Task: estimate the HSE06 hybrid DFT result for orthorhombic Be₂GaPN₄ [Pnma, No. 62].
Answer: min[E_CB2(k) − E_CB1(k)] for k near the CBM (HSE06, up to 5 eV) 0.32 eV

Q: What does r2SCAN meta-GGA give for trigonal Pt₈Hg(0001) surface [P-3m1, No. 164]?
A: The E_surf is 1.11 J/m2.